Simulation summary

compound, space group, system, method, remark, result
tetragonal Ba2CaPd3Bi4, P-4m2, -, MGGAC, -, density of states within about 0.4 eV of the Fermi energy 0.457 states/eV per atom
hexagonal ScPtGa, P-6m2, "niobium incorporated on the scandium sublattice (Nb_Sc), 1 in 12", r2SCAN+SOC, "doubtful: the cells may differ in a second way, such as a distortion that only some of them made, so their differences needn't come from the stated change", density of states within about 0.4 eV of the Fermi energy 0.504 states/eV per atom
cubic Cu3AsS4, P-43m, "iridium incorporated on the arsenic sublattice (Ir_As), 1 in 4", r2SCAN+SOC, -, density of states within about 0.4 eV of the Fermi energy 0.357 states/eV per atom
trigonal Nb2Mo6C3N5, P3m1, "tungsten incorporated on the molybdenum sublattice (W_Mo) (site 2 of 6), 16.7% W", optB88-vdW, -, density of states within about 0.4 eV of the Fermi energy 0.332 states/eV per atom
omega-phase titanium, -, -, r2SCAN+rVV10, -, density of states within about 0.4 eV of the Fermi energy 1.019 states/eV per atom
orthorhombic TiNb2WAl12, Cmm2, "neutral tungsten-on-niobium antisite defect (W_Nb) (site 2 of 2), 48-atom cell", optB86b-vdW, -, density of states within about 0.4 eV of the Fermi energy 0.237 states/eV per atom
trigonal Zr4Sn2CN, P-3m1, "neutral zirconium vacancy (V_Zr) (next to 3 N), 32-atom cell", r2SCAN+SOC, -, density of states within about 0.4 eV of the Fermi energy 0.391 states/eV per atom
monoclinic Hf7TiC6N2, Cm, "neutral carbon-on-nitrogen antisite defect (C_N) (site 2 of 2), 32-atom cell", GGA-PBEsol, -, density of states within about 0.4 eV of the Fermi energy 0.155 states/eV per atom
rhombohedral Zr4NbCN4, R-3m, -, optPBE-vdW, -, density of states within about 0.4 eV of the Fermi energy 0.331 states/eV per atom
tetragonal Zr2PdZn2, P4/mbm, "neutral interstitial hydrogen atom (H_i), 30-atom cell", GGA-PBEsol, -, density of states within about 0.4 eV of the Fermi energy 0.754 states/eV per atom
tetragonal RhSn2, I4/mcm, "niobium incorporated on the rhodium sublattice (Nb_Rh), 1 in 8", GGA-PBEsol, -, density of states within about 0.4 eV of the Fermi energy 0.416 states/eV per atom
cubic manganese aluminum, Pm-3m, "germanium incorporated on the aluminum sublattice (Ge_Al), 1 in 16", r²SCAN, -, density of states within about 0.4 eV of the Fermi energy 0.528 states/eV per atom; spin polarization around the Fermi energy -41.56 %; total magnetization of the cell 51.98 Bohr magnetons; largest on-site spin moment 3.373 Bohr magnetons
rhombohedral nickel, R-3m, "neutral interstitial hydrogen atom (H_i), 27-atom cell", HSE, "doubtful: the run may have ended in a false, metastable or unconverged electronic or spin state", density of states within about 0.4 eV of the Fermi energy 0.222 states/eV per atom; spin polarization around the Fermi energy -22.66 %; total magnetization of the cell 23.99 Bohr magnetons; largest on-site spin moment 1.110 Bohr magnetons
tetragonal La2Zn3GaGe4, P-4m2, "neutral zinc-on-lanthanum antisite defect (Zn_La), 30-atom cell", HSE, -, density of states within about 0.4 eV of the Fermi energy 0.231 states/eV per atom
orthorhombic CaIr2In2, Fmmm, -, GGA-PBEsol, -, density of states within about 0.4 eV of the Fermi energy 0.489 states/eV per atom
6H-BaFeO3, P63/mmc, "Ir substituting for Fe (site 1 of 2), 1 in 6", GGA-PBEsol, -, density of states within about 0.4 eV of the Fermi energy 0.399 states/eV per atom; spin polarization around the Fermi energy -57.12 %; total magnetization of the cell 15 Bohr magnetons; largest on-site spin moment 3.362 Bohr magnetons